First-principles data

Compound  Symmetry  System  Theory  Result
Cu3In3SiSe8  P-4  on the lattice of Cu3Ga3SiSe8  HSE06  lowest optical phonon at the zone centre (negative if imaginary) 46.17 cm⁻¹
In4Al3P6As  Cm, monoclinic  -  PBEsol  energy of formation -0.35 eV per atom
gamma-Nb4N3  -  -  r²SCAN+SOC  volume 11.9 Å³ per atom
I2Br  C2, monoclinic  [010] axis strained uniaxially by +2%  r²SCAN+D3(BJ)  lattice constant a 7.014 Å; lattice constant b 5.679 Å; lattice constant c 12.62 Å; density 4.528 g/cm³; mean distance to the nearest neighbour 2.760 Å; shortest distance from Br to its first shell of neighbours 2.716 Å